DFT-LDA predicts that LiAsCl6 (R-3) has an average volume per atom of 19.7 Å³/atom.